crystal; system; functional; remark; zero phonon line (hole capture at charge 0) [eV]; relaxation energy (hole capture at charge 0) [eV]; mean phonon energy (hole capture at charge 0) [meV]; lower bound on the Huang Rhys factor (hole capture at charge 0); classical barrier to nonradiative capture (hole capture at charge 0) [eV]; emission peak if radiative (hole capture at charge 0) [eV]
t-ZrO₂; Cl atom occupying an O lattice site; r2SCAN with HSE06 band edges; further charges may be stable; 5.18; 0.99; 61; 16.4; 4.41; 4.19